Calculations on Cs₂Ni₃F₈ (C2/m) with r²SCAN+U yield a shortest Ni–F bond length of 1.99 Å and a shortest Cs–F bond length of 2.80 Å.